Calculated properties

hexagonal NiCo₂SiGe (#187), at 3 GPa by PBEsol => bulk resistivity at room temperature 14.3 μΩ·cm